monoclinic Tl3AsSe2S in Cm, (010)-oriented surface, 9.6 Å thin film
functional: DFT-r2SCAN
avg. NN distance rNN: 2.618 Å
film thickness (nucleus to nucleus): 8.581 Å
minimum interatomic distance: 2.257 Å

B1 ScN
functional: HSEsol
calculated width of the largest electronic gap close to EF: 0.840 eV
calculated E_LUMO − E_HOMO: 0.840 eV
lab value: band gap 0.9 eV

rhombohedral Al3Ga2As4Sb in R3m, (11-20)-oriented surface, 8.3 Å thin film
functional: PBE+D3(BJ)
conduction band minimum below the vacuum level: 4.0 eV

orthorhombic InGa2As3 (indium gallium arsenide) in Imm2, substitutional Ge on the As site (next to 3 Ga and 1 In), 1 of 15 replaced
functional: DFT-PBEsol
substitution energy E_sub: 1.1 eV

face-centered cubic Rh, (001)-oriented surface, 9.6 Å thin film
functional: MEAM (force field)
surface energy γ: 2.9 J/m²

cubic Co in Fm-3m, (001)-oriented surface, 3.5 Å thin film
functional: DFT-PBEsol
surface energy γ: 2.9 J/m²
lab value: Co (Fm-3m): mean surface energy 1.95 J/m² (solid at melting point)

tetragonal NbTaC2 (niobium tantalum carbide) in P4/mmm
functional: DFT-PBEsol
DOS within ~0.4 eV of EF: 0.345 states/eV per atom

monoclinic W2MoS6 (tungsten molybdenum sulfide) in Cm, two-dimensional (2D) nanosheet, layer count 1
functional: HSE06@PBE
conduction band minimum below the vacuum level: 3.5 eV

SnGeSSe in P21/m, sheet, 2 layers
functional: rev-vdW-DF2
ionization potential: 4.9 eV

monoclinic Li4C2SO5 in C2
functional: DFT-PBEsol
average volume per atom: 11 Å³/atom

tetragonal Ge2SiN4 in I-42d, neutral Li interstitial defect, 28 atoms per supercell, pure elements as reference
functional: LAK
remark: doubtful: it includes the strain energy of another functional's geometry
ΔEf: 3.7 eV

alpha-Zr, (10-11)-oriented surface, 19.7 Å thin film
functional: MEAM (force field)
surface energy γ: 2.4 J/m²
lab value: Zr (α (hcp), P63/mmc): mean surface energy 1.9 J/m²

trigonal PtNi2CuAl6 intermetallic in P3m1
functional: PET-OMat-S (machine-learned potential)
lowest Γ-point phonon frequency excluding acoustic modes (imaginary reported as negative): 82.77 cm^-1

WS2 (tungsten sulfide), neutral S-on-W antisite defect in a sheet, S-rich environment, 36 atoms per supercell
functional: DFT-PBEsol
ΔEf: 3.2 eV

hexagonal TiMo3N4 (titanium molybdenum nitride) in P-6m2, substitutional S on the N site (next to 6 Mo), (0001)-oriented, in-plane biaxial strain of +1.5%, 1 of 16 sites doped
functional: DFT-PBE
DOS within ~0.4 eV of EF: 0.498 states/eV per atom

trigonal MgZn3O4 (magnesium zinc oxide) in P3m1, neutral Zn monovacancy (site 3 of 3), 32 atoms per supercell, pure elements as reference
functional: MACE-MPA-0+D3(BJ) (machine-learned potential)
ΔEf: 4.8 eV